Simulation summary

At the HSE level, TaNbInC [P6̄m2] shows a density of states within about 0.2 eV of the Fermi level of 0.336 states/eV per atom.
According to r2SCAN-L, ScNi₂Al₂ [P4/nmm] has a density of states within about 0.2 eV of the Fermi level of 0.639 states/eV per atom.
According to r²SCAN, CoNiAl₆ (112̄0) [R3m] (thickness t = 6.9 Å) has a density of states within about 0.2 eV of the Fermi level of 0.504 states/eV per atom, a spin polarisation near the Fermi level of -30.89 % and a largest spin moment on one atom of 1.935 μB.
According to r²SCAN, CoTeBr [Pmmn] (remark: doubtful) has a density of states within about 0.2 eV of the Fermi level of 0.313 states/eV per atom and a spin polarisation near the Fermi level of 0.46 %.
At the GGA-PBEsol level, a thin film exposing the (110) face of TaNiGa (approximately 12 Å thick, with In on the outermost Ga sites) shows a density of states within about 0.2 eV of the Fermi level of 0.627 states/eV per atom.
At the r2SCAN+SOC level, the (10-10) surface of AuCu2InSn4 [P-3m1] (11.3 Å film) shows a density of states within about 0.2 eV of the Fermi level of 0.334 states/eV per atom.
According to GGA-PBEsol, CaCu₂Al (101̄0) [P6₃/mmc] (thickness t = 7.3 Å) has a density of states within about 0.2 eV of the Fermi level of 0.603 states/eV per atom.
At the r²SCAN level, Ir₂Co (110) [I4/mmm] (thickness t = 9.4 Å) shows a density of states within about 0.2 eV of the Fermi level of 1.289 states/eV per atom, a spin polarisation near the Fermi level of -3.44 % and a largest spin moment on one atom of 2.096 μB.
At the r²SCAN level, the (001) surface of Mg2IrZn2 [C2/c] (13.2 Å film) shows a density of states within about 0.2 eV of the Fermi level of 0.233 states/eV per atom.
According to vdW-DF3-opt2, Sr₂PdGe₂ [C2/m] has a density of states within about 0.2 eV of the Fermi level of 0.553 states/eV per atom.
At the LDA level, Y₂ZrN₃ (101̄0) [P3̄m1] (thickness t = 11.6 Å) shows a density of states within about 0.2 eV of the Fermi level of 0.278 states/eV per atom.
At the vdW-DF-cx level, a thin film exposing the (101̄0) face of MnNi₅ (approximately 7 Å in thickness, {11-20}-oriented in the parent hexagonal frame, palladium in place of the outermost nickel) shows a density of states within about 0.2 eV of the Fermi level of 1.397 states/eV per atom, a spin polarisation near the Fermi level of -34.87 % and a largest spin moment on one atom of 3.470 μB.
At the HSE level, Hf₄CN₃ (110) [P4/mmm] (thickness t = 9.1 Å) shows a density of states within about 0.2 eV of the Fermi level of 0.205 states/eV per atom.
At the PBEsol+SOC level, HoNi₂Ge₂ (100) [I4/mmm] (thickness t = 4.0 Å) (remark: not the ground state) shows a density of states within about 0.2 eV of the Fermi level of 1.316 states/eV per atom, a largest spin moment on one atom of 3.352 μB and a largest orbital moment on one atom, in size of 3.655 μB.
At the AM05 level, Ta₂Ru [P4/mmm] shows a density of states within about 0.2 eV of the Fermi level of 0.822 states/eV per atom.
According to GGA-PBEsol, a thin film exposing the (110) face of ScRu₂Bi (approximately 9 Å thick, with Fe on the outermost Ru sites) has a density of states within about 0.2 eV of the Fermi level of 0.941 states/eV per atom, a spin polarisation near the Fermi level of -8.64 % and a largest spin moment on one atom of 2.502 μB.
At the HSE level, Zr₄AsN₂S (112̄0) [P6̄m2] (thickness t = 5.1 Å) shows a density of states within about 0.2 eV of the Fermi level of 0.242 states/eV per atom.
At the AM05 level, BaLa₂O₂ [I4/mmm] shows a density of states within about 0.2 eV of the Fermi level of 0.894 states/eV per atom.
According to BLYP, the (111) surface of Ni2As [Fm-3m] (9.3 Å film) has a density of states within about 0.2 eV of the Fermi level of 0.790 states/eV per atom.
At the LDA level, the (010) surface of NiTi [Pnma] (6.1 Å film) shows a density of states within about 0.2 eV of the Fermi level of 1.327 states/eV per atom.
At the TASK level, MgZr₂N (112̄0) [R3m] (thickness t = 9.8 Å) shows a density of states within about 0.2 eV of the Fermi level of 0.641 states/eV per atom.
According to vdW-DF3-opt1, a thin film exposing the (112̄0) face of ScPdSi (film thickness ~11 Å, plane indexed on the ordered lattice, Au replacing the outermost Pd atoms) has a density of states within about 0.2 eV of the Fermi level of 0.647 states/eV per atom.
According to r²SCAN, BaYZn₂Ge₂ (112̄0) [P3̄m1] (thickness t = 6.4 Å) has a density of states within about 0.2 eV of the Fermi level of 0.428 states/eV per atom.
At the LDA level, AgCu₇ [I4/mmm] shows a density of states within about 0.2 eV of the Fermi level of 0.298 states/eV per atom.